Calculated properties

Ge3As2Te6 in R-3m, scheme: MBD-FI, parts: layers by HSE06 without dispersion (on r2SCAN+rVV10's structures) → exfoliation energy in HSE06 without a dispersion term -0.6 meV/Å²
columbite-type ZrTi2O6 by HSE → calculated least direct gap 4.87 eV, calculated band gap with spin-orbit coupling 4.85 eV
Sr2Bi2O2Te3 in C2/m by r²SCAN → calculated least direct gap 1.48 eV
Ni2PtB in Cmcm by r²SCAN → adsorption energy of H2O by r2SCAN -0.49 eV, adsorption energy of NH3 by r2SCAN -1.03 eV, adsorption energy of H2O less that of NH3 by r2SCAN 0.539 eV
(1-13) Ag16Ge7SiO24 surface in P1 by r²SCAN → surface energy 0.63 J/m²
Pt5SnP in P4/mmm by r²SCAN → density 16.79 g/cm³, energy above competing phases 19 meV/atom, cohesive energy 5.42 eV/atom, states at Fermi level 0.33 per eV per atom
alpha-lead dioxide by r2SCAN+rVV10 → density 9.79 g/cm³, cohesive energy 3.96 eV/atom, states at Fermi level 0.018 per eV per atom; vs experiment: density = 9.8 g/cm³ (α, columbite, X-ray density); PbO2 (P42/mnm): cohesive energy = 232 kcal/mol, or 3.35 eV per atom
La3O3Se in C2/m by r2SCAN+rVV10 → density 6.12 g/cm³, energy above competing phases 70 meV/atom, cohesive energy 6.69 eV/atom, states at Fermi level 0.13 per eV per atom
chalcopyrite copper aluminum disulfide in I-42d by r2SCAN, averaged at 300 K, over all directions → mean hole mass 1.53 mₑ; vs experiment: hole mass = 1.1 m_e (single crystal, heavy holes, topmost valence band V1, from exciton translation mass 1.0-1.3, exciton reflectivity analysis)
DyZnPO in R-3m by HSE (remark: 4f levels left out) → calculated least direct gap 2.02 eV
ZrAu in P4/mmm by r2SCAN+rVV10 → magnetic moment 0.00 μB per atom
SrEr2Se4 in P2/m by r2SCAN+rVV10 (remark: 4f moments left out) → magnetic moment 0.00 μB per atom
Sc3As2Se in Immm by r²SCAN → elongation of the equilibrium shape 1, flatness of the equilibrium shape 1.015, mean surface energy of the equilibrium shape 0.68 J/m², formation energy of a 5 nm particle -1.596 eV per atom, sphericity of the equilibrium shape 0.81
Sc5Ti3N8 in R-3m by r²SCAN → formation energy -2.09 eV per atom
UTa2O7 in Imma, neutral missing oxygen atom (V_O), O-rich conditions by r2SCAN+U → formation energy 5.29 eV
Ni7PdS16 in R-3 by r²SCAN → shear modulus 66 GPa, Young's modulus 160 GPa
(111) Mg4Rh7As6 surface in Im-3m by r²SCAN → surface energy 1.15 J/m²
silver bismuth tungstate in C2/m by HSE → electronic permittivity 4.61, lowest optical vibration at Γ -5 cm⁻¹, highest vibration at Γ, with the longitudinal shift 956 cm⁻¹
ThNiAl in P-62m by r²SCAN → spin polarisation of the current, negative for the minority spin 0.00 %, lowest plasma frequency of any direction 2.18 eV, highest plasma frequency of any direction 3.44 eV, resistivity times mean free path 28.4 10⁻¹⁶ Ω m², resistivity times mean free path, along the best axis 16.0 10⁻¹⁶ Ω m², resistivity times mean free path, along the worst axis 46.4 10⁻¹⁶ Ω m²
MgBe2N2 in P-3m1 by r²SCAN (remark: no self-trapped carrier was found) → electron self-trapping energy 0.00 eV, self-trapping energy of an electron on a metal or metalloid 0.00 eV
ZrAu3 in Pmmn by r²SCAN → formation energy -0.55 eV per atom
Ni4Nb2O9 in Pbcn by r2SCAN+U → largest atomic moment 1.67 μB, magnetisation 0.00 T, lead of parallel spins over the best other order -15 meV per magnetic atom
In3AsS3 in Cm by r²SCAN → formation energy -0.60 eV per atom
Ca17MgGa18Se18S27 in P3m1 by vdW-DF-cx → volume 23.8 Å³ per atom